1. rearranged form of fluorinated β-Ga2O3(010), with terminal F and bridging F, recoil ejection of O from the surface, kick along the outward normal to the O atom, which has 3 O-Ga bonds to the surface and lies 1.75 Å below the highest atom, 1.37 nm² cell at 0 K, one trajectory after a recoil of 9.664 eV: r2SCAN molecular dynamics O restoring force (t = 74.83 fs) 0.24 eV/Å, O restoring force (t = 95.83 fs) 0.04 eV/Å